Computed values

Q: What does r2SCAN+rVV10 give for the reaction O-HfBr3* + H2O + H2O → O-HfBr2(OH)* + HBr + H2O (co-reactant's ligand exchange; following O-H* + HfBr4 → O-HfBr3* + HBr; the grafted Hf is bonded to one O and one OH of the surface) on α-cristobalite SiO2(101) with 4.9 Q3 silanols (single Si-OH) per nm² (1.63 nm² surface cell)?
A: The length of the newly formed Hf-O bond in the product is 1.98 Å.